Simulation summary

Formula & Symmetry & System & Functional & Calculated electronic band gap [eV] \\
\hline
orthorhombic PbAg$_{2}$BeTe$_{4}$ & Ama2, no. 40 & - & DFT-PBEsol & 0.00 \\
monoclinic Fe$_{5}$Si & C2/m, no. 12 & magnetic ordering: ferromagnetic & OFR2 & 0.00 \\
hexagonal Ni$_{2}$Rh$_{3}$Ba & P6/mmm, no. 191 & - & DFT-PBEsol & 0.00 \\
cubic TiSnBa$_{2}$O$_{6}$ & Fm-3m, no. 225 & uniaxial strain ε = -1.5% along [110] & GW (G0W0 from PBE) & 4.85 \\